Benchmark for Ba2GeO4 (Pnma)

Density: expt.: 5.71 g/cm³ (orthorhombic) | calculated: DFT-r2SCAN 4.95 g/cm³; r²SCANh 5.79 g/cm³; DFT-HSE06 5.724 g/cm³